{"formula": "Gd2S3-type O3Y2 (102)", "case": "Y termination above O, O, Y and 2 O, from the bulk band edges", "measured": "O3Y2 (Ia-3): electron affinity 1.84 eV", "xc": "HSE06", "EA [eV]": 1.10}
{"formula": "Ba2MnO3", "sg": "C2/c", "case": "(010) surface, ending in 2 Ba over 2 O, from the bulk band edges", "xc": "r²SCAN+U", "EA [eV]": -0.60}
{"formula": "Cd4MgTe5 (1110)", "sg": "#119", "case": "Cd4MgTe5 termination above Cd4MgTe5, from the bulk band edges", "xc": "HSE06", "EA [eV]": 3.99}
{"formula": "scheelite-type ScVO4", "sg": "I41/a", "case": "(112) surface, ending in O over 2 O, from the bulk band edges", "xc": "HSE06", "EA [eV]": 4.66}
{"formula": "Co(C4H6N8)(N3)2 (010)", "sg": "#2", "case": "3 N (out of CH2N4) termination above Co, 2 N, CH2N4 and N, from the bulk band edges", "xc": "r²SCAN+rVV10", "EA [eV]": 4.36}
{"formula": "Ba4HfO12Ti3 (110)", "sg": "#107", "case": "half a layer of O termination above Ba2Ti2O2, from the bulk band edges", "xc": "r2SCAN", "EA [eV]": 3.45}
{"formula": "Y2(SO4)3", "sg": "R-3c", "case": "(0001) surface, ending in Y over 3 O, from the bulk band edges", "xc": "HSE06", "EA [eV]": 0.60}
{"formula": "Ba2LaO6Ta (010)", "sg": "#14", "case": "O termination above O and Ba2LaTaO2, from the bulk band edges", "xc": "r2SCAN", "EA [eV]": 1.60}
{"formula": "BeCdTe2 (010)", "sg": "#26", "case": "Cd termination above Te, from the bulk band edges", "xc": "r²SCAN+rVV10", "EA [eV]": 3.24}
{"formula": "double perovskite La2LiO6Sb (10-1)", "case": "O termination above O, from the bulk band edges", "xc": "r2SCAN", "EA [eV]": 1.47}
{"formula": "Ca4N4Si (10-1)", "sg": "#14", "case": "Si termination above N, from the bulk band edges", "xc": "HSE06", "EA [eV]": 1.89}
{"formula": "delafossite CuGaO2 (11-20)", "sg": "#166", "case": "CuGaO2 termination above CuGaO2, from the bulk band edges", "xc": "HSE06", "EA [eV]": 2.97}
{"formula": "AlCa2MoO6 (001)", "sg": "#14", "case": "2 O termination above AlMo, from the bulk band edges", "xc": "r²SCAN+U", "EA [eV]": 3.87}
{"formula": "RbNiCl3", "sg": "P63/mmc", "case": "(21-30) surface, ending in Cl over Cl, Rb and Cl, from the bulk band edges", "xc": "r²SCAN+U", "EA [eV]": 3.72}
{"formula": "diopside (CaMgSi2O6)", "sg": "C2/c", "case": "(110) surface, ending in O over Mg, from the bulk band edges", "xc": "HSE06", "EA [eV]": 1.54}
{"formula": "Ba2SiTe2S2", "sg": "P21/m", "case": "(10-1) surface, ending in Ba over Te, from the bulk band edges", "xc": "HSE06", "EA [eV]": 2.14}